Simulation summary

formula; symmetry; system; functional; DOS within ~0.2 eV of E_F [states/eV per atom]; G_H [GPa]; Young's modulus (Voigt–Reuss–Hill average) [GPa]; Poisson's ratio (Voigt–Reuss–Hill average); longitudinal wave velocity of the polycrystalline aggregate [km/s]; v_t (polycrystal) [km/s]
orthorhombic TaTi; #59; on the lattice of TiMo; r²SCAN; 1.319; 42.89; 120.2; 0.402; 4.703; 1.906